Computed values

We ran a mean-field microkinetic model on RPBE//rev-vdW-DF2 (worse than guessing on published processes) on two-step thermal ALD of Ir on the Ir(111) substrate (A: Ir(Me-amd)(CO)₂, B: SiH(CH₃)₃) (doses: 10 Pa for 2 s then 100 Pa for 10 s, with 5 s purges, Me-amd: N,N'-dimethylacetamidinate) (remark: this model missed its lab check; the model has no sink for the precursor's carbon, so any that stays limits growth; no growth of Ir, with solid C favoured; that may be false, as this functional puts deposition too far uphill) and found that its net growth per cycle of iridium at a deposition temperature of 100 °C is 0.00 atoms/nm², its net growth per cycle of iridium at a deposition temperature of 200 °C is 0.00 atoms/nm², its net growth per cycle of iridium at a deposition temperature of 300 °C is 0.00 atoms/nm² and its net growth per cycle of iridium at a deposition temperature of 400 °C is 0.00 atoms/nm². When thermal ALD of IrSi on Si-terminated IrSi(011) (b < a < c setting) using IrF₆ followed by SiH₄ (doses: 10 Pa for 2 s then 100 Pa for 10 s, with 5 s purges) is calculated with a mean-field microkinetic model on RPBE//rev-vdW-DF2 (worse than guessing on published processes) (remark: this model missed its lab check; saturation is unsure, as dense layers rebuild the surface; self-limited growth, off the film's composition), the net growth per cycle of iridium at a deposition temperature of 100 °C is 1.2 atoms/nm² and the net growth per cycle of silicon at a deposition temperature of 100 °C is 0.00 atoms/nm².